Computed values

Q: What does r2SCAN give for an In atom (bonded to 5 O; 2.95 Å from the defect) at interstitial H (charge +1; as a hydroxyl; nearest metals Ga at 2.4 Å, In at 2.7 Å, Zn at 2.9 Å, In at 2.9 Å and Zn at 3.2 Å) in low-density non-crystalline InGaZnO₄ (mass density 4.75 g/cm³) (remark: such values missed their lab check, which had only other elements; a learned potential made the glass)?
A: The ¹¹⁵In quadrupole coupling C_Q (eQV_zz/h) is 192 MHz and the quadrupolar asymmetry parameter ηQ is 0.55.

Task: estimate the B2GP-PLYP-D3(BJ)//ωB97X-D3(BJ) result for the gas-phase dissociative ionization e⁻ + aniline → C6H6N⁺ (SMILES [NH]c1ccccc1) + H + 2 e⁻ (remark: this method's mean absolute error is over its lab check's limit).
Answer: thermodynamic threshold energy at 0 K 11.77 eV

Task: estimate the RPBE//rev-vdW-DF2 result for the reaction IrH(PF3)4(g) + 2 O2(g) → Ir(s) + 4 POF3(g) + 1/2 H2(g) (remark: this method missed its lab check, putting depositions too far uphill).
Answer: ZPE-uncorrected reaction energy (electronic energies only) -8.57 eV, reaction free energy at 200 °C with each gas at 1 bar -9.39 eV, reaction free energy at 300 °C with each gas at 1 bar -9.56 eV and reaction free energy at 400 °C with each gas at 1 bar -9.71 eV

Task: estimate the r2SCAN+rVV10 result for Ir(acac)3 adsorbed on hydroxylated α-Al2O3(0001), with 15.3 bridging OH per nm² (coverage 0.73 per nm², intact).
Answer: E_def,surf 0.04 eV, deformation energy of the adsorbate 0.02 eV, interaction energy of the strained adsorbate and surface in the distortion/interaction analysis -0.92 eV and non-local van der Waals contribution to the adsorption energy -0.60 eV

Task: estimate the r2SCAN+rVV10 on rev-vdW-DF2 geometries result for an ordered monolayer of the alcohol C12H26O (R-OH → RO* + H*, R = dodecyl, H* on a surface anion) on adsorbate-free monoclinic HfO₂(001) surface (3.79 × 10¹⁴ molecules/cm², 1 per cell) (remark: not checked against measurements).
Answer: reaction energy per molecule relative to the uncoated surface and gas-phase molecules (negative = favorable) -3.29 eV

Task: estimate the B2GP-PLYP-D3(BJ)//ωB97X-D3(BJ) result for the gas-phase dissociation InMe3(NHMe2) → InMe2(NHMe2) + CH3 (remark: not checked against measurements).
Answer: 0 K bond dissociation energy 2.80 eV

Task: estimate the r2SCAN on r2SCAN+rVV10 geometries result for an F atom (in C4HF6; bonded to C; F-C 1.31 Å; one of 2 alike) of reacted hexafluorobutadiene (turned into C4HF6 (with H from the slab, on Ru)) on Ru(0001), with a full layer of H in fcc hollows (coverage 0.99 per nm²) (remark: other products may be lower).
Answer: ground-state partial charge on F from Bader analysis -0.65 e, Bader charge of F with the core hole (hole charge included) 0.05 e, screening electrons gained by the adsorbate with the core hole (Bader count, which overstates charge transfer) 0.47 and range of initial-state F 1s core-level shifts among like atoms (max − min) 0.07 eV

Q: What does r2SCAN ΔSCF on r2SCAN+rVV10 geometries give for a C atom (bonded to 3 H and C) of intact adsorbed EtCOOH on clean Cu(111) surface (θ = 1.14 nm⁻²) (remark: not checked against measurements; the hole is probably overscreened in this small cell; a charge-transfer final state, so the main line may lie higher)?
A: The shift in carbon 1s binding energy from that of C bonded to 3 H and C in propionic acid vapor, once the pre-adsorption surface work function is added is -0.12 eV and the final-state (screening) part of the C 1s shift (relative to C bonded to 3 H and C in gaseous EtCOOH, after adding the adsorbate-free surface's work function) is -1.11 eV.

Q: What does rev-vdW-DF2 give for the band of the antisymmetric C-H stretch of CH3 bonded to O (the higher in wavenumber of 2 such; 2 modes per cell) at the reacting site after the step Si-H* + Si(nPr)(OMe)3 → Si-Si(nPr)(OMe)2* + MeOH on H-passivated Si(100)-2×1 surface made up of H–Si–Si–H dimers (simulation cell of 1.2 nm²) (remark: the product may have lower forms)?
A: The intensity-weighted centroid of the harmonic frequencies is 3004 cm⁻¹.

Q: What does r2SCAN+rVV10 give for a shorted capacitor of wurtzite Al0.67Sc0.33N (0001) between Pt(111) electrodes (8 cation planes thick, ordered alloy with zigzag chains of the rarer cation, fcc Pt strained to fit the film, abrupt single-domain model, with 2/3 N added for each outermost cation at its top interface, polarized away from the top interface, at the interface that the polarization points away from) (remark: not checked against measurements; an electrode reconstructed)?
A: The areal number density of film Sc to electrode Pt contacts is 7.2 per nm², the shortest distance from a film scandium atom to an electrode platinum atom is 3.22 angstrom and the mean interfacial bond length between film Sc and electrode Pt is 3.40 angstrom.

Task: estimate the optB88-vdW//r2SCAN+rVV10 result for the reaction Ru(cymene)(chd·H)* + H2 → Ru(chd·H)(H2)* + cymene (with further changes of bonds) on methylated amorphous SiO2 (a model of SiOCH), with 2.8 Si-CH3 and 1.4 OH per nm², carrying the product of O-H* + Ru(cymene)(chd) → O-Ru(cymene)(chd·H)* (supercell area of 1.45 nm²) (remark: not checked against measurements; a lower path may exist; one patch of a glass that a learned potential made; the slab may have a lower form).
Answer: activation energy Ea referenced to the adsorbed state 1.24 eV and transition-state energy referenced to the reactants at infinite separation 1.13 eV

Task: estimate the scalar-relativistic LDA result for an isolated neutral Fe–Nb atom pair (lowest-lying state found, central collision (b = 0), energy in the centre-of-mass frame) (remark: not checked against measurements).
Answer: r_min(E = 1000 eV) 0.592 angstrom and r_min(E = 3000 eV) 0.4124 angstrom

Task: estimate the HSE06 on r2SCAN+rVV10 geometries result for polar orthorhombic (Pca21) ZrO₂ ((001) film, 0% biaxial strain, homogeneous switching with exchange of the polar and spacer layers) (remark: not checked against measurements).
Answer: energy barrier for polarization reversal 42.4 meV per formula unit

Q: What does ωB97M-V without VV10//ωB97X-D3(BJ) give for gaseous Ga(SiMe3)Cl2 (name: dichloro(trimethylsilyl)gallium)?
A: The electric dipole moment is 4.64 D.

Task: estimate the r2SCAN+rVV10 result for the reaction Si-C + HF → Si-F + H-C of one molecule with one Si-C bond in a-SiCN:H with 39 at.% H (modeled as Si36N22C28H54) (a single typical 1.89 Å bond between the attacked Si (bound to 3 N, 1 C) and the leaving C (bound to 2 H, 2 Si, angles to the bond 107°, 110°, 115°)) (remark: this method missed its lab check on reaction energies; the glass is a bond-switching model).
Answer: reaction free energy (25 °C, 1 bar of each gas) 0.01 eV, reaction free energy (400 °C, 1 bar of each gas) 0.59 eV and reaction free energy (900 °C, 1 bar of each gas) 1.36 eV

Q: What does r2SCAN give for Mg solute atom at the Σ3 (112) symmetric tilt grain boundary about [11̄0] in fcc Rh (replacing rhodium 3.6 Å from the grain-boundary plane, one solute atom for every 0.71 nm²) (remark: this method missed its lab check)?
A: The segregation energy from substitutional solution in bulk rhodium (negative when the solute is bound) is -0.07 eV.

Task: estimate the ωB97X-D3(BJ) result for gaseous CF2Cl2⁺ (doublet, cation of: dichlorodifluoromethane).
Answer: zero-point energy 0.359 eV, minimum harmonic frequency ω_min 279 cm⁻¹ and largest harmonic wavenumber 1377 cm⁻¹

Q: What does HSE06-D3//r2SCAN+rVV10 give for SiH₄ on the GaAs(100) 2×2 reconstruction, As-dimer terminated, one H per dimer (molecularly adsorbed at 0.78 per nm²) (remark: not checked against measurements)?
A: The Ead (negative values indicate attraction to the surface) is -0.38 eV.

Task: estimate the r2SCAN+rVV10 result for BCl₃ on the clean Ti-terminated TiN(111) surface (molecularly adsorbed at 1.08 per nm²) (remark: the slab's magnetism is unchecked; the slab's magnetism is probably much exaggerated; at best metastable, as a reacted form is lower in r2SCAN+rVV10).
Answer: net Bader charge of the adsorbate -1.36 e, adsorbate-induced work function change -0.36 eV and absolute Hirshfeld spin moment of the adsorbate 0.39 μ_B

Q: What does r2SCAN-D4//ωB97X-D3(BJ) give for the gas-phase dissociative electron attachment e⁻ + Zr(NEtMe)2 → Zr(NEtMe)⁻ + NEtMe (remark: not checked against measurements; a ground state's spin is unsure)?
A: The thermodynamic threshold energy at 0 K is 3.23 eV.

Q: What does PBEsol ΔSCF on r2SCAN+rVV10 geometries give for a C atom (bonded to 3 H and C; C-C 1.53 Å) of intact adsorbed ZnEt2 on clean Mo(110) surface (θ = 0.89 nm⁻²) (remark: its lab check passed, but had no case like this; at best metastable, as a reacted form is lower; a charge-transfer final state, so the main line may lie higher)?
A: The EB(C 1s) (EF = 0, calibrated to one experimental line) is 284.36 eV.

Q: What does r2SCAN+rVV10 give for the Cu(111)/w-GaN(0001)/Cu(111) capacitor in short circuit (8-cation-layer monodomain film, abrupt interfaces, face-centered cubic copper strained to match, polarization pointing from the first layer to the last) (remark: not checked against measurements)?
A: The out-of-plane polar cation–anion displacement in cation layer 7 is 0.64 angstrom and the out-of-plane polar cation–anion displacement in cation layer 8 is 0.69 angstrom.

Task: estimate the PBEsol result for Ce-doped polar orthorhombic Hf₀.₅Zr₀.₅O₂ (Pca2₁) with Ce on 6.25% of cation sites (ε = +1% (biaxial), (001) film, Hf₁₅Zr₁₅Ce₂O₆₄ SQS supercell, uniform P reversal, oxygen moving across the cation planes via a Pbcm structure) (remark: not checked against measurements).
Answer: energy barrier for polarization reversal 153.6 meV per formula unit, energy difference between the reversed and initial states at fixed dopant positions 0.1 meV per formula unit and Ps = ΔP/2 along the c axis 69.7 μC cm⁻²

Q: What does HSE06 give for O vacancy with 2 added H atoms near the amorphous Al₂O₃/amorphous InGa₃Zn₂O₈ interface (2.6 angstroms inside the InGa₃Zn₂O₈ (amorphous) from interface 1) (remark: one site in one model; includes a wider rearrangement of the stack; a lower structure may be missing; not checked against measurements)?
A: The energy released on binding 2 free H atoms at constant charge +2 is 5.95 eV.

Q: What does r2SCAN give for interstitial magnesium (Mgᵢ) in ordered Ga₀.₁₂₅Al₀.₈₇₅N [Cm, monoclinic] (atomically ordered alloy) (remark: this charge state isn't settled)?
A: The Bader charge on Mg for defect charge state q = +2 is 1.67 e, the Bader charge on Mg for defect charge state q = 0 is 1.68 e, the Bader charge on Mg for defect charge state q = -1 is 1.66 e and the Bader charge on Mg for defect charge state q = -2 is 1.67 e.

Task: estimate the transition-state theory with Eckart tunneling on r2SCAN-D4//ωB97X-D3(BJ) result for the reaction of TiBr₄ with SiH₂Cl₂ to form Ti(SiHCl₂)Br₃ and HBr in the gas phase (remark: not checked against measurements).
Answer: log10 k at 100 °C (high-pressure limit, k in cm³ molecule⁻¹ s⁻¹) -40.4, log10 k at 200 °C (high-pressure limit, k in cm³ molecule⁻¹ s⁻¹) -34.8, log10 k at 300 °C (high-pressure limit, k in cm³ molecule⁻¹ s⁻¹) -31.1 and log10 k at 400 °C (high-pressure limit, k in cm³ molecule⁻¹ s⁻¹) -28.5

Q: What does HSE06 on r2SCAN geometries give for a Ga atom (bonded to 4 O at 1.80 to 1.88 Å) (the lower in coupling of 2 such) in amorphous In-Ga oxide (In:Ga = 1:5) (defect-free, quenched sample 1) (remark: such values missed their lab check; a learned potential made the glass)?
A: The ⁷¹Ga QCC (C_Q) is -17.2 MHz.

Task: estimate the B2GP-PLYP-D3(BJ)//ωB97X-D3(BJ) result for the gas-phase dissociative electron attachment e⁻ + WF2Cl4 → WF2Cl3 + Cl⁻ (remark: not checked against measurements).
Answer: thermodynamic threshold energy at 0 K -0.96 eV

Task: estimate the r2SCAN result for an O atom (bonded to 3 In and 1 Zn; 3.08 Å from the defect) at an O vacancy (charge +2; the missing O was bonded to 2 In and 1 Zn; nearest metals In at 2.3 Å, In at 2.4 Å, Zn at 2.8 Å, In at 2.8 Å and In at 3.1 Å) in amorphous In-Ga-Zn-O (In:Ga:Zn = 2:1:2) (remark: not checked against measurements; a learned potential made the glass; without the cell's charged background, about 0.2 eV higher per unit of positive charge; with the core hole its sign may differ).
Answer: initial-state contribution to the O 1s binding energy shift from the average over O atoms in the defect-free film 0.30 eV and O 1s binding energy shift without final-state effects, relative to the same atom in the absence of the defect 0.10 eV

Task: estimate the r2SCAN result for Si-site C complexed with H in the vicinity of the interface between SiO₂ and basal-plane 4H-SiC (Si-face (0001) 4H-SiC under study at interface 1 with SiO₂, defect depth 5.8 Å in the 4H-SiC) (remark: one site in one model; not checked against measurements).
Answer: binding energy (positive if bound) relative to interstitial H 7.0 Å into the 4H-SiC (Fermi level at the CBM of 4H-SiC) 1.09 eV

Task: estimate the r2SCAN result for the oxygen-hydrogen pair (Oᵢ–Hᵢ) in beta-silicon nitride [P6₃/m, hexagonal] (charge +1, C1 symmetry, local vibrational mode: the highest of 2, mainly a stretch of O-H) (remark: the neighbours' giving way would lower it by roughly 1%).
Answer: 1D anharmonic fundamental frequency along this mode 3284 cm⁻¹, anharmonic first-overtone frequency 6369 cm⁻¹, anharmonic fundamental wavenumber with deuterium substituted for hydrogen 2430 cm⁻¹, anharmonic isotopic frequency ratio ν_H/νD 1.351 and anharmonic frequency shift relative to the harmonic value -5.5 %

Q: What does LC-ωPBE-D3(BJ)/SMD//B3LYP-D4 give for the aqueous cleavage of the Si-O bond of Si(OH)2-O in the ring Si(OH)2O(Si(OH)2O)2 (a cluster model of strained SiO2) by F⁻ (3 further explicit waters, etchant at 1 mol/L, associative path) (remark: this method missed its lab check)?
A: The activation free energy at 25 °C (largest rise from the reactants or any earlier minimum) is 59.9 kJ/mol and the log10 of the Eyring rate constant per bond (s⁻¹) at 25 °C and 1 M etchant is 2.3.